DFT results

We ran PET-OMat-S (machine-learned potential) on ordered ZnS0.4Se0.4Te0.2 (I-4m2, no. 119) and found that its shear modulus (Hill average) is 27.71 GPa, its Young's modulus (Hill average) is 71.53 GPa, its elastic constant C11 is 102.4 GPa, its elastic constant C12 is 24.62 GPa, its elastic constant C13 is 45.02 GPa and its elastic constant C33 is 78.42 GPa.

When Mg2AsI (R3m) is calculated with PET-OMAD-S (machine-learned potential), the shear modulus (Hill average) is 9.29 GPa, the Young's modulus (Hill average) is 24.63 GPa, the elastic constant C11 is 56.12 GPa, the elastic constant C12 is 31.63 GPa, the elastic constant C13 is 8.50 GPa and the elastic constant C33 is 27.37 GPa.

When InGaAl4P4As2 (C2) is calculated with GFN1-xTB (tight binding), the shear modulus (Hill average) is 29.23 GPa, the Young's modulus (Hill average) is 76.76 GPa, the highest zone-centre vibration of the computed cell is 398.3 cm⁻¹, the energy of mixing from GaAl2P2As and InAl2P2As in the Imm2 structure is -22.85 meV/atom, the Poisson's ratio (Hill average) is 0.313 and the Vickers hardness (empirical estimate) is 4.414 GPa.

We ran rigid-ion Morse (force field) on Sn3SiGe2O12 (P2, no. 3) (remark: doubtful: it relaxed to a cell whose proportions differ from the given one's by over 8%) and found that its shear modulus (Hill average) is 12.02 GPa, its Young's modulus (Hill average) is 27.28 GPa, its highest zone-centre vibration of the computed cell is 1023 cm⁻¹, its energy of mixing from SnSiO4 and SnGeO4 in the P2 structure is 2.445 meV/atom, its Poisson's ratio (Hill average) is 0.135 and its longitudinal speed of sound in a polycrystal is 2.799 km/s.

We ran MACE-MPA-0 (machine-learned potential) on ordered Mg0.5Zn0.5Sn0.5Ge0.5O3 (R3, no. 146) and found that its shear modulus (Hill average) is 56.47 GPa, its Young's modulus (Hill average) is 147.9 GPa, its elastic constant C11 is 269.8 GPa, its elastic constant C12 is 115.1 GPa, its elastic constant C13 is 56.80 GPa and its elastic constant C33 is 197.8 GPa.

We ran MEAM (force field) on PdNi5 (P2/m, no. 10) and found that its shear modulus (Hill average) is 80.92 GPa, its Young's modulus (Hill average) is 212.2 GPa, its Poisson's ratio (Hill average) is 0.311, its longitudinal speed of sound in a polycrystal is 5.593 km/s, its transverse speed of sound in a polycrystal is 2.928 km/s and its elastic Debye temperature is 429.2 K.

When ordered InP0.6As0.4 (Cm, no. 8) is calculated with GFN1-xTB (tight binding), the shear modulus (Hill average) is 20.27 GPa, the Young's modulus (Hill average) is 54.76 GPa, the Poisson's ratio (Hill average) is 0.351 and the Vickers hardness (empirical estimate) is 3.060 GPa.

We ran SevenNet-l3i5 (machine-learned potential) on Sr2Ca2Al6O13 (Fmm2, no. 42) and found that its shear modulus (Hill average) is 31.80 GPa, its Young's modulus (Hill average) is 84.91 GPa, its highest zone-centre vibration of the computed cell is 847.5 cm⁻¹ and its energy of mixing from Ca4Al6O13 and Sr4Al6O13 in the I-43m structure is 4.192 meV/atom.

We ran PET-OMat-S (machine-learned potential) on Ta2NbGe3Si3 (C2, no. 5) and found that its shear modulus (Hill average) is 109.8 GPa and its Young's modulus (Hill average) is 269.8 GPa.

We ran PET-OMat-S (machine-learned potential) on TiTaC (P3m1, no. 156) (remark: doubtful: the cell is unstable against strain in DFT) and found that its shear modulus (Hill average) is 83.24 GPa, its Young's modulus (Hill average) is 216.8 GPa, its elastic constant C11 is 375.2 GPa, its elastic constant C12 is 90.19 GPa, its elastic constant C13 is 87.06 GPa and its elastic constant C33 is 363.0 GPa.

When ordered In0.8Ga0.2Sb (R3m, no. 160) is calculated with DFT-PBE, the shear modulus (Hill average) is 20.18 GPa, the Young's modulus (Hill average) is 51.42 GPa, the elastic constant C11 is 67.54 GPa, the elastic constant C12 is 24.68 GPa, the elastic constant C13 is 20.57 GPa and the elastic constant C33 is 74.18 GPa.

We ran PET-OMAD-S+D3(BJ) (machine-learned potential) on ordered WS1.5Te0.5 (Pmn2_1, no. 31) and found that its shear modulus (Hill average) is 51.85 GPa, its Young's modulus (Hill average) is 128.4 GPa and its Poisson's ratio (Hill average) is 0.238.

We ran SevenNet-0 (machine-learned potential) on YGa3O6 (R3, no. 146) and found that its shear modulus (Hill average) is 60.31 GPa, its Young's modulus (Hill average) is 160.9 GPa, its energy of mixing from Y2O3 and Ga2O3 in the R-3c structure is 34.70 meV/atom, its Poisson's ratio (Hill average) is 0.334, its longitudinal speed of sound in a polycrystal is 6.408 km/s and its transverse speed of sound in a polycrystal is 3.200 km/s.

When TiPdAlAs (Pmn2_1, no. 31) is calculated with PET-OMat-S (machine-learned potential), the shear modulus (Hill average) is 30.86 GPa and the Young's modulus (Hill average) is 84.31 GPa.

We ran SevenNet-l3i5 (machine-learned potential) on CoNiPtSi6 (Imm2, no. 44) and found that its shear modulus (Hill average) is 24.63 GPa, its Young's modulus (Hill average) is 70.06 GPa, its highest zone-centre vibration of the computed cell is 360.8 cm⁻¹ and its energy of mixing from CoNi2Si6 and CoPt2Si6 in the Immm structure is 11.20 meV/atom.

We ran PET-OMat-S (machine-learned potential) on ordered AlSb0.75As0.25 (P-43m, no. 215) and found that its shear modulus (Hill average) is 30.12 GPa, its Young's modulus (Hill average) is 75.66 GPa, its highest zone-centre vibration of the computed cell is 340.5 cm⁻¹ and its energy of mixing from AlAs and AlSb in the F-43m structure is 20.61 meV/atom.